DFT results

With r²SCAN, we obtain for Na2Cu(NO3)4 in P21/c a magnetic moment of 0.05 μ_B/atom.